First-principles data

[rev-vdW-DF2] MoWSe2Te2 in P-6m2, selenium-site iodine (ISe), 1 in 8: substitutional energy = 1.53 eV
[PET-OMAD-S (machine-learned potential)] α-Ga, substitutional tin (SnGa), 1 in 32: substitutional energy = 0.25 eV
[DFT (PBEsol)] Ge2STe in Cm, germanium-site carbon (CGe) (site 4 of 4), 1 in 16: substitutional energy = 3.84 eV
[PET-OMat-S (machine-learned potential)] galena (PbS) in Fm-3m, sulfur-site tellurium (TeS), 1 in 16: substitutional energy = 0.66 eV
[AM05] tiemannite (HgSe), selenium-site bismuth (BiSe), 1 in 16 (remark: doubtful: it includes the strain energy of another functional's geometry): substitutional energy = 1.42 eV
[MACE-MPA-0 (machine-learned potential)] TiAl2MgO6 in P-3m1, magnesium-site copper (CuMg), 1 in 4: substitutional energy = 4.82 eV
[SevenNet-0 (machine-learned potential)] ReThB4 in Cmmm, rhenium-site manganese (MnRe), 1 in 4: substitutional energy = -0.20 eV
[DFT (PBE)] TiHf3O8 in Fmm2, hafnium-site lanthanum (LaHf) (4-fold site), 1 in 6 (remark: doubtful: it includes the strain energy of another functional's geometry): substitutional energy = 2.71 eV
[DFT (PBE)] Si2GeO6 in C2, B substituting for Si, 1 in 8: substitutional energy = 4.12 eV
[r2SCAN meta-GGA] Ga7AsSb6 in Cm, antimony-site sulfur (SSb) (site 3 of 6), 1 in 18: substitutional energy = 0.12 eV
[PBE+D3] Ga2SeS in P3m1, gallium-site silicon (SiGa) (site 4 of 4), 1 in 16 (remark: doubtful: it includes the strain energy of another functional's geometry): substitutional energy = 1.60 eV
[rVV10] NbWS4 in P-6m2, Bi substituting for Nb, 1 in 4: substitutional energy = 5.03 eV
[DFT (PBE)] beta-Si3N4, nitrogen-site sulfur (SN) (site 2 of 2), 1 in 24: substitutional energy = 5.62 eV
[SCAN] CuPt-ordered AlGaAs2 in R3m, gallium-site germanium (GeGa), 1 in 7 (remark: doubtful: it includes the strain energy of another functional's geometry): substitutional energy = 1.59 eV
[vdW-DF-C09] SnSiGe2 in Pm, silicon-site cobalt (CoSi) (site 1 of 3), 1 in 6 (remark: doubtful: it includes the strain energy of another functional's geometry): substitutional energy = 1.30 eV
[DFT (PBE)] Al5ScN6 in R3, nitrogen-site oxygen (ON) (site 4 of 4), 1 in 12: substitutional energy = -0.19 eV
[SevenNet-l3i5 (machine-learned potential)] Nb2BiSbS4 in P-3m1, sulfur-site chlorine (ClS) (site 2 of 2), 1 in 16: substitutional energy = 0.20 eV
[DFT (PBE)] Mo3TaN4 in P-6m2, tantalum-site bismuth (BiTa), 1 in 4 (remark: doubtful: it includes the strain energy of another functional's geometry): substitutional energy = 8.08 eV
[DFT-LDA] ZnCdSeTe in R3m, zinc-site indium (InZn), 1 in 7 (remark: doubtful: it includes the strain energy of another functional's geometry): substitutional energy = 0.96 eV
[DFT (PBEsol)] rock-salt PbSe in Fm-3m, S substituting for Se, 1 in 16: substitutional energy = 0.01 eV
[PET-OMat-S (machine-learned potential)] Ge2Si in Cm, silicon-site phosphorus (PSi), 1 in 10: substitutional energy = 0.15 eV
[r2SCAN+SOC] Zr2CN in R-3m, Si substituting for C, 1 in 8 (remark: doubtful: it includes the strain energy of another functional's geometry): substitutional energy = 3.53 eV
[PBE+D3(BJ)] WTaS2Se2 in P3m1, tantalum-site bismuth (BiTa) (next to 3 S and 3 Se), 1 in 6: substitutional energy = 4.56 eV
[DFT (PBE)] Al3As2Sb in Cm, aluminum-site germanium (GeAl) (next to 3 As and 1 Sb), 1 in 15: substitutional energy = 1.51 eV
[DFT (PBEsol)] Ge4Si in I-4m2, silicon-site bismuth (BiSi), 1 in 6: substitutional energy = 1.21 eV
[MACE-MPA-0 (machine-learned potential)] GaB2N3 in Imm2, nitrogen-site sulfur (SN) (3-fold site), 1 in 15: substitutional energy = 3.06 eV
[r2SCAN meta-GGA] GeSi5N8 in I-4, silicon-site gallium (GaSi) (site 2 of 2), 1 in 10 (remark: doubtful: it includes the strain energy of another functional's geometry): substitutional energy = 3.28 eV
[PW91] SrAlSi in P-6m2, Sb substituting for Si, 1 in 8: substitutional energy = 0.09 eV
[DFT (PBE)] MgCu2-type Ni2Sc, nickel-site aluminum (AlNi), 1 in 16: substitutional energy = -0.42 eV
[DFT (PBE)] In3Pt2Mg in R3m, platinum-site palladium (PdPt) (next to 5 In and 3 Mg), 1 in 8 (remark: doubtful): substitutional energy = 0.38 eV
[DFT (PBEsol)] AlCoRuTa in P4mm, ruthenium-site nickel (NiRu), 1 in 8: substitutional energy = 0.66 eV
[DFT (PBE)] GaIn2SbAs2 in P3m1, gallium-site aluminum (AlGa), 1 in 4: substitutional energy = -0.08 eV